Computed values

According to RPBE//rev-vdW-DF2, the reaction Si2H6* → 2 SiH3* on Si-terminated NiSi2(111) precovered with 15.6 Ni per nm² (1.15 nm² cell) (remark: the surface itself rearranges) has a reverse reaction barrier with respect to separately adsorbed products of 1.37 eV and a saddle-point energy with respect to the gaseous reactant of -1.08 eV.